First-principles data

Hg3Mg4Se7 (R3) | GGA-PBEsol | elastic constant C33 76.86 GPa | elastic constant C44 12.53 GPa | highest zone-centre vibration of the computed cell 285.4 cm⁻¹ | Poisson's ratio (Hill average) 0.365 | longitudinal speed of sound in a polycrystal 3.527 km/s | transverse speed of sound in a polycrystal 1.626 km/s
BaAgGa3 (I4mm) | GGA-PBEsol | elastic constant C33 85.88 GPa | elastic constant C44 36.65 GPa | Drude plasma energy (mean over directions) 5.430 eV | Drude plasma energy (in the basal plane) 5.854 eV | resistivity times mean free path, ρλ (mean over directions) 13.07 10⁻¹⁶ Ω m² | resistivity times mean free path, ρλ (in the basal plane) 11.02 10⁻¹⁶ Ω m²
Ca2Pt3Cu (R-3m) | GGA-PBEsol | elastic constant C33 212.6 GPa | elastic constant C44 44.02 GPa | Drude plasma energy (mean over directions) 4.327 eV | Drude plasma energy (in the basal plane) 4.406 eV | Drude plasma energy (along c) 4.163 eV | resistivity times mean free path, ρλ (mean over directions) 13.54 10⁻¹⁶ Ω m²
BeCdSnSiP4 (I-4) | GGA-PBEsol | elastic constant C33 124.4 GPa | elastic constant C44 54.82 GPa | highest zone-centre vibration of the computed cell 513.4 cm⁻¹ | energy of mixing from BeCdSn2P4 and BeCdSi2P4 in the I-4 structure 28.69 meV/atom | Poisson's ratio (Hill average) 0.271 | longitudinal speed of sound in a polycrystal 5.836 km/s
LaInAl (P63/mmc) | HSE (remark: doubtful: it relaxed to a cell whose proportions differ from the given one's by over 8%) | elastic constant C33 43.85 GPa | elastic constant C44 58.00 GPa | Poisson's ratio (Hill average) 0.221 | longitudinal speed of sound in a polycrystal 4.206 km/s | transverse speed of sound in a polycrystal 2.518 km/s | elastic Debye temperature 278.2 K
HfNbAg (P4/nmm) | GGA-PBEsol | elastic constant C33 202.4 GPa | elastic constant C44 63.59 GPa | Drude plasma energy (mean over directions) 5.015 eV | Drude plasma energy (in the basal plane) 5.531 eV | Drude plasma energy (along c) 3.777 eV | resistivity times mean free path, ρλ (mean over directions) 9.432 10⁻¹⁶ Ω m²
SrZn2GaSi (I4mm) | HSE | elastic constant C33 137.3 GPa | elastic constant C44 61.47 GPa | Poisson's ratio (Hill average) 0.169 | longitudinal speed of sound in a polycrystal 4.997 km/s | transverse speed of sound in a polycrystal 3.153 km/s | elastic Debye temperature 381.3 K
Lu2ZrN3 (P-3m1) | HSE | elastic constant C33 432.6 GPa | elastic constant C44 169.1 GPa | Poisson's ratio (Hill average) 0.191 | longitudinal speed of sound in a polycrystal 6.462 km/s | transverse speed of sound in a polycrystal 3.994 km/s | elastic Debye temperature 560.9 K
Y2HfAs3 (P-3m1) | GGA-PBEsol | elastic constant C33 158.4 GPa | elastic constant C44 86.33 GPa | Drude plasma energy (mean over directions) 3.927 eV | Drude plasma energy (in the basal plane) 4.282 eV | Drude plasma energy (along c) 3.098 eV | resistivity times mean free path, ρλ (mean over directions) 23.02 10⁻¹⁶ Ω m²
TaMoN (P4/nmm) | GGA-PBEsol | elastic constant C33 563.8 GPa | elastic constant C44 148.5 GPa | Poisson's ratio (Hill average) 0.264 | longitudinal speed of sound in a polycrystal 6.586 km/s | transverse speed of sound in a polycrystal 3.731 km/s | elastic Debye temperature 537.0 K
LaLuP2 (P4/mmm) | GGA-PBEsol | elastic constant C33 200.2 GPa | elastic constant C44 40.16 GPa | Drude plasma energy (mean over directions) 1.525 eV | Drude plasma energy (in the basal plane) 1.365 eV | Drude plasma energy (along c) 1.803 eV | resistivity times mean free path, ρλ (mean over directions) 101.2 10⁻¹⁶ Ω m²
Sc2InAlC (P4/mmm) | GGA-PBEsol | elastic constant C33 203.9 GPa | elastic constant C44 98.58 GPa | Drude plasma energy (mean over directions) 2.228 eV | Drude plasma energy (in the basal plane) 2.241 eV | Drude plasma energy (along c) 2.201 eV | resistivity times mean free path, ρλ (mean over directions) 50.65 10⁻¹⁶ Ω m²
CaZrN2 (R-3m) | r²SCAN | elastic constant C33 350.0 GPa | elastic constant C44 117.1 GPa | Poisson's ratio (Hill average) 0.197 | longitudinal speed of sound in a polycrystal 8.447 km/s | transverse speed of sound in a polycrystal 5.189 km/s | elastic Debye temperature 719.0 K
MoNi3 (P63/mmc) | HSE | elastic constant C33 453.8 GPa | elastic constant C44 79.70 GPa | Poisson's ratio (Hill average) 0.330 | longitudinal speed of sound in a polycrystal 6.202 km/s | transverse speed of sound in a polycrystal 3.128 km/s | elastic Debye temperature 462.9 K
BaMgGa3 (I-4m2) | GGA-PBEsol | elastic constant C33 77.86 GPa | elastic constant C44 45.54 GPa | Drude plasma energy (mean over directions) 3.979 eV | Drude plasma energy (in the basal plane) 4.263 eV | Drude plasma energy (along c) 3.337 eV | resistivity times mean free path, ρλ (mean over directions) 20.15 10⁻¹⁶ Ω m²
NaLiSnF6 (P312) | GGA-PBEsol | elastic constant C33 88.35 GPa | elastic constant C44 31.98 GPa | Poisson's ratio (Hill average) 0.278 | longitudinal speed of sound in a polycrystal 4.588 km/s | transverse speed of sound in a polycrystal 2.544 km/s | elastic Debye temperature 365.5 K